Simulation summary

methylated amorphous SiO2 (a model of SiOCH), with 2.8 Si-CH3 and 1.4 OH per nm², reaction OH* + CF3COOH → O2CCF3* + H2O, 1.45 nm² cell, gas at 10 Pa
functional: transition-state theory on HSE06-D3(BJ)//r2SCAN+rVV10
remark: not checked against measurements; one patch of a glass that a learned potential made; the slab may have a lower form
−kB d ln k_des/d(1/T) of the gaseous product at 250 °C: 0.21 eV
log10(k_des/s⁻¹) of the gaseous product at 250 °C: 12.8